Computed values

Q: What does r²SCAN+U give for Ba4FeTa10O30 (Imm2)?
A: The m_e*[100] is 0.38 m_0 and the m_e* along b is 0.46 m_0.

Q: What does r²SCAN+rVV10 give for C4H7LiO2 (P21/c)?
A: The in-plane m_e* is 2.3 m_0, the electron effective mass for density of states calculations is 3.7 m_0, the conduction band effective density of states N_c at 300 K is 1.8e+20 cm^-3, the energy separation to the next conduction band is 0.19 eV, the effective mass of a hole (m*_h) is 30 m_0 and the effective hole mass in the layer plane is 21 m_0.

Task: estimate the r²SCAN result for HfVCAs (P-3m1).
Answer: occupation n_5d per Hf atom 3.0, occupation n_3d per V atom 3.9, normalized first moment of the occupied V 3d projected density of states about E_F -2.74 eV, occupation n_2p per C atom 3.3, normalized first moment of the occupied C 2p projected density of states about E_F -4.06 eV and occupation n_4s per As atom 1.6

Q: What does r²SCAN give for Sr2Pd2Cu (Immm)?
A: The mean Bader charge on strontium atoms is 1.30 e, the mean Bader charge on palladium atoms is -1.09 e and the mean Bader charge on copper atoms is -0.42 e.